Mn_i at the core of the undissociated screw dislocation in cubic Si (space group Fd-3m) (Burgers vector 1/2⟨110⟩, line along ⟨110⟩, core structure: glide set, reconstructed with a double period, one defect per 15.4 Å of line) was studied in HSE06 on r²SCAN geometries (remark: the same calculation in r2SCAN missed its lab check; the clean core has a lower form, which was corrected for), where its binding energy to the dislocation (positive if they attract, charge +1) equals 1.02 eV and its binding energy to the dislocation (positive if they attract, charge 0) equals 1.14 eV.
Within HSE06 on r²SCAN geometries, H_i at the C-terminated core of the 90° Shockley partial in cubic C1 Si1 (space group F-43m) (Burgers vector 1/6⟨112⟩, line along ⟨110⟩, glide plane (111), core structure: glide set, with the double-period reconstruction, one defect per 12.3 Å of line) (remark: the same calculation in r2SCAN missed its lab check in Si) is found to have a binding energy to the dislocation (positive if they attract, Fermi level at mid-gap, charge 0 at the core and +1 in the bulk) of 1.25 eV, a binding energy to the dislocation (positive if they attract, charge +1) of 1.22 eV and a binding energy to the dislocation (positive if they attract, charge -1) of 1.54 eV.